Calculated properties

DD-PBE0 on HSE06 geometries predicts that the hydrogen–calcium complex (Hᵢ–Ca_Al) in wurtzite aluminum nitride [#186] (charge -1, spin 1/2, about Cs symmetry, nucleus: Ca with 4 N at 2.19 to 2.24 Å and 1 H at 2.27 Å, part of the defect, 2.27 Å from the atom with the most spin) (remark: this charge is never the stable one; the isotropic part lacks core polarization) has an isotropic hyperfine coupling constant a_iso of ⁴³Ca of 3.05 MHz and an anisotropic ⁴³Ca hyperfine constant b (A∥ = a + 2b) of 0.04 MHz.